DFT-r2SCAN gives Cu1 Ir1 Ni6 (P4/mmm, tetragonal) a shear modulus of 102 GPa, a Young's modulus of 265 GPa, a Poisson ratio of 0.30, a density of 11.3 g/cm³, a hydrostatic bulk modulus of 221 GPa and a universal anisotropy index of 0.91.